Calculated properties

Mn₃In [P6₃/mmc] by DFT (r2SCAN) -> V/N 16.8 Å3/atom
Gd2S3-type Sc₂O₃ by DFT (PBE) -> ΔEf -3.38 eV atom⁻¹ [observed: Sc2O3 (cubic, Ia-3): formation enthalpy -1909 kJ/mol]